Simulation summary

Compound & Space group & Functional & Δn & Index of refraction (n) \\
\hline
Na₂Ti₁₂O₂₅ & P1, No. 1 & HSE06, of the electrons alone, at long wavelengths & 0.213 & 2.109 \\
MgCd₄Se₅ & P3m1, No. 156 & HSE06, of the electrons alone, at long wavelengths & 0.003 & 2.365 \\
Bi₂TeS₂ & R3m, No. 160 & r2SCAN, of the electrons alone, at long wavelengths & 0.938 & 3.870 \\
Mg₂Ge₃O₈ & P4₃32, No. 212 & r2SCAN, of the electrons alone, at long wavelengths & 0.000 & 1.797 \\
ZnNi₃B₄O₁₀ & P1, No. 1 & HSE06, on the structure from r2SCAN+U, of the electrons alone, at long wavelengths & 0.106 & 1.804 \\
α-Gd₂Si₂O₇ & - & HSE06, on the structure from r2SCAN, of the electrons alone, at long wavelengths & 0.036 & 1.803 \\
Ag₄Bi₂O₅ & Pnna, No. 52 & r2SCANh, of the electrons alone, at long wavelengths & 0.094 & 2.413 \\
Cu₂MoO₅ & C2/m, No. 12 & HSE06, of the electrons alone, at long wavelengths & 0.166 & 1.967 \\